According to PBEsol + dilute-defect thermodynamics, an Al-on-Pt antisite defect (Al_{Pt}) in PtAl in P2_13, cubic (remark: not checked against measurements) has an effective defect formation energy E_f,eff from the local Arrhenius slope of concentration at 300 °C, stoichiometric compound of 2.29 eV, an Arrhenius formation energy at 300 °C in Al-rich material (0.2 at.% excess Al) of 0.00 eV and an Arrhenius formation energy at 300 °C in Pt-rich material (0.2 at.% excess Pt) of 3.85 eV.
At the PBE0-D3(BJ)//ωB97X-D3(BJ) level, the gas-phase ion-pair formation e⁻ + SiF2(NiPr2) → SiF2⁻ + NiPr2⁺ (rearranged) + e⁻ (remark: not checked against measurements) shows a reaction threshold energy from thermochemistry at 0 K of 6.78 eV.
According to optB88-vdW//r2SCAN+rVV10, the reaction [C4H9S]* + Ru(tmm)(CO)3 → [C4H9S]Ru(tmm)(CO)2* + CO (Ru(tmm)(CO)3 = tricarbonyl(trimethylenemethane)ruthenium) at a full inhibitor layer of butanethiol (bound by BuSH → C4H9S* + ½ H2; 5.4 per nm²) on clean platinum (111) surface (1.67 nm² supercell) (remark: not checked against measurements; from a constrained structure, not a true saddle) has an energy of the transition state with respect to the separated reactants of 4.68 eV and a ΔE‡ (from the adsorbed state) of 5.22 eV.
According to r2SCAN, Th at the Σ5 (210)[001] symmetric tilt grain boundary in fcc Ir (one solute atom per 0.83 nm²) (remark: not checked against measurements; the fracture surfaces are metastable) has a free-surface segregation energy, ΔE_seg^FS, relative to substitutional solute in bulk Ir, for the lowest-energy site on either fracture surface (negative = segregation favored) of -5.50 eV.